| compound | space group | functional | result |
|---|---|---|---|
| zircon-type ScAsO4 | - | HSE06 | electron Fermi-surface complexity factor calculated with the HSE06 hybrid functional 1; HSE06 electron effective mass along the lightest direction 0.51 m0; maximum eigenvalue of the electron effective mass tensor at the HSE06 level 0.59 m0; HSE06 minimum direct CB1–CB2 splitting near the CBM 1.12 eV; assured n-type complexity factor calculated with the HSE06 hybrid functional 1; assured DOS mass m_d* for electrons from HSE06 0.54 m0 |
| scheelite-type VLuO4 | I4_1/a | HSE06 | electron Fermi-surface complexity factor calculated with the HSE06 hybrid functional 1.1; HSE06 electron effective mass along the lightest direction 1.83 m0; maximum eigenvalue of the electron effective mass tensor at the HSE06 level 6.24 m0; HSE06 minimum direct CB1–CB2 splitting near the CBM 0.14 eV; assured n-type complexity factor calculated with the HSE06 hybrid functional 1.1; assured DOS mass m_d* for electrons from HSE06 2.57 m0 |
| 2H-SiC | P63mc | HSE06 | electron Fermi-surface complexity factor calculated with the HSE06 hybrid functional 2.1; HSE06 electron effective mass along the lightest direction 0.25 m0; maximum eigenvalue of the electron effective mass tensor at the HSE06 level 0.42 m0; assured n-type complexity factor calculated with the HSE06 hybrid functional 2.1; assured DOS mass m_d* for electrons from HSE06 0.56 m0 |
| rhombohedral AlLaO3 | - | HSE06 | electron Fermi-surface complexity factor calculated with the HSE06 hybrid functional 2; HSE06 electron effective mass along the lightest direction 0.58 m0; maximum eigenvalue of the electron effective mass tensor at the HSE06 level 0.59 m0; HSE06 minimum direct CB1–CB2 splitting near the CBM 0.00 eV; assured n-type complexity factor calculated with the HSE06 hybrid functional 2; assured DOS mass m_d* for electrons from HSE06 0.92 m0 |
| Ruddlesden-Popper SrLa2Al2O7 | I4/mmm | HSE06 | electron Fermi-surface complexity factor calculated with the HSE06 hybrid functional 1; HSE06 electron effective mass along the lightest direction 0.60 m0; maximum eigenvalue of the electron effective mass tensor at the HSE06 level 1.50 m0; HSE06 minimum direct CB1–CB2 splitting near the CBM 1.68 eV; assured n-type complexity factor calculated with the HSE06 hybrid functional 1; assured DOS mass m_d* for electrons from HSE06 0.76 m0 |
| Nb2CaO6 | P2_1/c | HSE06 | electron Fermi-surface complexity factor calculated with the HSE06 hybrid functional 2.5; HSE06 electron effective mass along the lightest direction 1.44 m0; maximum eigenvalue of the electron effective mass tensor at the HSE06 level 12.54 m0; HSE06 minimum direct CB1–CB2 splitting near the CBM 0.01 eV; assured n-type complexity factor calculated with the HSE06 hybrid functional 2.5; assured DOS mass m_d* for electrons from HSE06 3.76 m0 |
| orthorhombic BeSiN2 | Pna2_1 | HSE06 | electron Fermi-surface complexity factor calculated with the HSE06 hybrid functional 2; HSE06 electron effective mass along the lightest direction 0.35 m0; maximum eigenvalue of the electron effective mass tensor at the HSE06 level 0.57 m0; HSE06 minimum direct CB1–CB2 splitting near the CBM 0.27 eV; assured n-type complexity factor calculated with the HSE06 hybrid functional 2; assured DOS mass m_d* for electrons from HSE06 0.75 m0 |
| orthorhombic ZnGeN2 | Pna2_1 | HSE06 | electron Fermi-surface complexity factor calculated with the HSE06 hybrid functional 1; HSE06 electron effective mass along the lightest direction 0.21 m0; maximum eigenvalue of the electron effective mass tensor at the HSE06 level 0.24 m0; HSE06 minimum direct CB1–CB2 splitting near the CBM 2.48 eV; assured n-type complexity factor calculated with the HSE06 hybrid functional 1; assured DOS mass m_d* for electrons from HSE06 0.22 m0 |
| Mg2SiO4 | Pbam | HSE06 | electron Fermi-surface complexity factor calculated with the HSE06 hybrid functional 1; HSE06 electron effective mass along the lightest direction 0.39 m0; maximum eigenvalue of the electron effective mass tensor at the HSE06 level 0.44 m0; HSE06 minimum direct CB1–CB2 splitting near the CBM 1.88 eV; assured n-type complexity factor calculated with the HSE06 hybrid functional 1; assured DOS mass m_d* for electrons from HSE06 0.40 m0 |
| Ag2MoO4 | Fd-3m | HSE06 | electron Fermi-surface complexity factor calculated with the HSE06 hybrid functional 0.9; HSE06 electron effective mass along the lightest direction 1.07 m0; maximum eigenvalue of the electron effective mass tensor at the HSE06 level 1.07 m0; HSE06 minimum direct CB1–CB2 splitting near the CBM 0.73 eV; assured n-type complexity factor calculated with the HSE06 hybrid functional 0.9; assured DOS mass m_d* for electrons from HSE06 1.00 m0 |
| SnIn2ZnO6 | R3 | HSE06 | electron Fermi-surface complexity factor calculated with the HSE06 hybrid functional 1; HSE06 electron effective mass along the lightest direction 0.23 m0; maximum eigenvalue of the electron effective mass tensor at the HSE06 level 0.23 m0; assured n-type complexity factor calculated with the HSE06 hybrid functional 1; assured DOS mass m_d* for electrons from HSE06 0.22 m0; minimum vertical separation between the two lowest conduction bands near the CBM (HSE06, up to 5 eV) 4.26 eV |
| Th2AsON | P3m1 | HSE06 | electron Fermi-surface complexity factor calculated with the HSE06 hybrid functional 0.9; HSE06 electron effective mass along the lightest direction 0.75 m0; maximum eigenvalue of the electron effective mass tensor at the HSE06 level 0.81 m0; HSE06 minimum direct CB1–CB2 splitting near the CBM 1.62 eV; assured n-type complexity factor calculated with the HSE06 hybrid functional 0.9; assured DOS mass m_d* for electrons from HSE06 0.73 m0 |
| Sr2PdO3 | Immm | HSE06 | electron Fermi-surface complexity factor calculated with the HSE06 hybrid functional 9; HSE06 electron effective mass along the lightest direction 0.18 m0; maximum eigenvalue of the electron effective mass tensor at the HSE06 level 16.37 m0; HSE06 minimum direct CB1–CB2 splitting near the CBM 2.57 eV; assured n-type complexity factor calculated with the HSE06 hybrid functional 6.3; assured DOS mass m_d* for electrons from HSE06 1.69 m0 |
| tetragonal rutile SnO2 | - | HSE06 | electron Fermi-surface complexity factor calculated with the HSE06 hybrid functional 1; HSE06 electron effective mass along the lightest direction 0.21 m0; maximum eigenvalue of the electron effective mass tensor at the HSE06 level 0.26 m0; assured n-type complexity factor calculated with the HSE06 hybrid functional 1; assured DOS mass m_d* for electrons from HSE06 0.23 m0 |
| AgNO3 | R3m | HSE06 | electron Fermi-surface complexity factor calculated with the HSE06 hybrid functional 1.5; HSE06 electron effective mass along the lightest direction 0.69 m0; maximum eigenvalue of the electron effective mass tensor at the HSE06 level 4.78 m0; HSE06 minimum direct CB1–CB2 splitting near the CBM 2.85 eV; assured n-type complexity factor calculated with the HSE06 hybrid functional 1.5; assured DOS mass m_d* for electrons from HSE06 1.27 m0 |
| SrCd3O4 | Cmmm | HSE06 | electron Fermi-surface complexity factor calculated with the HSE06 hybrid functional 1; HSE06 electron effective mass along the lightest direction 0.21 m0; maximum eigenvalue of the electron effective mass tensor at the HSE06 level 0.21 m0; assured n-type complexity factor calculated with the HSE06 hybrid functional 1; assured DOS mass m_d* for electrons from HSE06 0.20 m0; minimum vertical separation between the two lowest conduction bands near the CBM (HSE06, up to 5 eV) 4.62 eV |